Calculated properties

InGaZnO4 (amorphous), O atom (bonded to 2 In and 1 Ga; 2.62 Å from the defect) at an O vacancy holding one H (charge -1; as H on metal; the missing O was bonded to 1 In and 3 Ga; nearest metals Ga at 2.0 Å, Ga at 2.2 Å, Ga at 2.5 Å, In at 2.5 Å and In at 2.9 Å) by HSE06 on r2SCAN geometries (remark: such values missed their lab check; a learned potential made the glass; metals trap two of the electrons, and in HSE06 such forms are almost never as stable as charge +1) -> oxygen-17 quadrupolar coupling C_Q 6.19 MHz